First-principles data

## a-SiO2 slab with 4.1 surface OH per nm², reaction [C4H7O2]* + Ru(EtCp)2 → EtCp* + [C4H7O2]Ru(EtCp) (Ru(EtCp)2 = bis(ethylcyclopentadienyl)ruthenium) at a full inhibitor layer of butanoic acid (bound by nPrCOOH + OH* → C4H7O2* + H2O; 3.4 per nm²), less one molecule per cell,, 1.45 nm² cell, gas at 10 Pa
transition-state theory on optB88-vdW//r2SCAN+rVV10 results
remark: not checked against measurements; from a constrained structure, not a true saddle; one patch of a glass that a learned potential made; the slab has a lower form; with estimated vibrations
log10 of the rate constant of the reaction from the adsorbed state in s⁻¹ (250 °C): -25.7